DFT results

Task: estimate the PBEsol result for W3Cu2Al3 in P3m1.
Answer: volume 15 Å3/atom

Task: estimate the r2SCAN result for BaAg2SnS2Se2 in C2 (+2% biaxial strain in the (001) plane).
Answer: calculated lowest direct bandgap 1.070 eV

Task: estimate the PBEsol result for CaZrP2 in R-3m.
Answer: lowest optical phonon frequency at Γ (imaginary shown as negative) 157.0 1/cm, 300 K lattice-scattering resistivity in the basal plane 25.10 μΩ-cm, 300 K lattice-scattering resistivity along c 33.04 μΩ-cm, electron-phonon mass enhancement parameter λ 0.176 and electron mean free path at room temperature 15.42 nm

Task: estimate the MACE-MPA-0 (machine-learned potential) result for LaFe2Si in R-3m.
Answer: compression modulus 84 GPa